We ran DFT (r2SCAN) on triclinic AsRbReTe$_{7}$W$_{5}$ (P1, no. 1) and found that its volume is 26.4 Å³/atom.